With r2SCAN+rVV10, we obtain for a shorted capacitor of tetragonal (P4mm) PbZr0.5Ti0.5O3 (001) between SrO-ended SrRuO3(001) electrodes (17 cation planes thick, ending in (Zr,Ti)O2, ordered alloy, cubic perovskite SrRuO3 strained to fit the film, abrupt single-domain model, at the interface that the polarization points toward) (remark: not checked against measurements) a density of atomic contacts across the interface between film-side Ti and electrode-side O of 3.1 per nm², a minimum Ti(film)–O(electrode) interatomic distance d<sub>min</sub> of 1.79 Å, an average Ti–O contact length (Ti in the film, O in the electrode) of 1.79 Å, a density of atomic contacts across the interface between film-side Zr and electrode-side O of 3.1 per nm², a minimum Zr(film)–O(electrode) interatomic distance d<sub>min</sub> of 1.96 Å and an average Zr–O contact length (Zr in the film, O in the electrode) of 1.96 Å.